{"compound": "Cc copper germanium sulfide (010) grown on Fdd2 Ba3P4 (100)", "method": "r2SCAN+rVV10 with HSE06 band edges", "hole barrier from Cu2GeS3 into Ba3P4 [eV]": -0.32, "electron barrier from Ba3P4 into Cu2GeS3 [eV]": -0.16}